DFT results

We ran PET-OMat-S (machine-learned potential) on the (100) surface of NaNpCO5 (space group Pmn21) (4.9 Å film) and found that its surface energy σ is 0.67 J/m^2.
We ran r²SCAN on a Zn-on-Ag substitution (ZnAg) (next to 8 Ag and 4 Sn) in Sn2Ag5 (space group P-1, No. 2) (1 in every 20 substituted) and found that its DOS near E_F (about ±0.4 eV) is 0.289 states/eV per atom.
When a (11-20) slab of Zn2CdS2Se (space group R3m, No. 160) (5.9-Å-thick slab) is calculated with HSE06, the computed band gap is 3.12 eV.
We ran HSE06 on a (100) slab of Al5Ni2Ta (space group I4/mmm, No. 139) (9.8-Å-thick slab) (remark: doubtful: it includes the strain energy of another functional's geometry) and found that its surface energy σ is 1.83 J/m^2.